Simulation summary

the reaction Si2H6* → SiH3SiH2* + H* on Mo(110) precovered with 2.7 N(CH3)2 per nm² (1.12 nm² cell) was studied in rev-vdW-DF2 (remark: this method missed its lab check on clean surfaces' barriers; no saddle was found on the path; a reactant or product has no intact minimum; further bonds break past the saddle), where its apparent barrier along the proposed path, referenced to the gas-phase reactant equals -0.24 eV.
Within RPBE ΔSCF on r²SCAN+rVV10 geometries, a Si atom (bonded to N and 3 C) of intact adsorbed trimethyl(pyrrolidino)silane on pristine TiN (100) facet (adsorbed at an areal density of 0.86/nm²) (remark: not checked against measurements; the hole is probably overscreened in this small cell) is found to have a core-level Si 2p3/2 binding-energy shift (relative to Si bonded to N and 3 C in gaseous SiMe3(NC4H8), after adding the adsorbate-free surface's work function) of -0.64 eV.
A Mg interstitial defect (Mg_{i}) in bixbyite indium sesquioxide [Ia-3] (defect charge of +2) was studied in DFT (r2SCAN), where its on-site spring constant k_min of magnesium in the most compliant direction equals 10.3 eV/Å², its middle eigenvalue of the on-site force-constant matrix of Mg equals 10.3 eV/Å² and its largest eigenvalue of the on-site force-constant matrix of Mg equals 11.7 eV/Å².
Within r²SCAN-D4/SMD//B3LYP-D4 with 12 explicit outer waters, the dissociation C4H5NO2 ⇌ C4H4NO2⁻ + H⁺ in water (ligand, in any protonation state: succinimidate) (remark: the method's mean absolute error on like measurements is 2.0 log units; a structure keeps a stray imaginary mode) is found to have a −log₁₀ Ka (T = 25 °C) of 7.6.
An O atom (bonded to 2 In, 1 Ga and 1 Zn; to 2 In and 1 Ga without the defect; 3.43 Å from the defect) at an O vacancy holding two H (charge +2; as one H on metal and a hydroxyl; the missing O was bonded to 2 Ga and 1 Zn; nearest metals Ga at 1.7 Å, Ga at 1.9 Å, In at 4.0 Å, Ga at 4.0 Å and Zn at 4.2 Å) in low-density amorphous InGaZnO4 (5.24 g/cm³) was studied in HSE06 on r²SCAN geometries (remark: such values missed their lab check; a learned potential made the glass), where its electric quadrupole coupling constant C_Q of the O-17 nucleus equals -2.70 MHz.
Within LDA on rescaled PBEsol geometries, the (5 -1 1) surface of RuAl [Pm-3m] (unreconstructed, vicinal to Al-ended (100), lowest-energy edge termination in PBEsol at midway chemical potentials, whose least coordinated atom is Al with 6 neighbours, stoichiometric) (remark: not checked against measurements) is found to have an E_surf (chemical potentials midway between the pure elements' limits) of 1.8 J/m².
Within HISS, the vacancy–H complex (Va_{O}–H_{i}) in beta-gallia [C2/m] (O site in a shell of 3 Ga, mean radius 1.91 Å, charge states +2 and +1 with net moments of 1 μB and 0 μB respectively, the +1 state being metastable) (remark: one charge is never the lowest (negative U); the pair isn't bound at some charges; the host also self-traps holes; such values missed their lab check) is found to have a vertical emission energy for radiative hole capture at charge state +1 of 1.49 eV and a vertical photoionisation energy for hole release from charge state +2 of 4.33 eV.
oxygen vacancy in amorphous indium–gallium–zinc oxide (In:Ga:Zn atomic ratio 2:1:1) (site average, EF at the conduction-band edge, referenced to ½O2) was studied in hybrid DFT (HSE06) (remark: a learned potential made the glass; not checked against measurements; some of its traps are shallow in r2SCAN, and may ionise in a larger cell), where its E_form, charge state 0 equals 3.44 eV.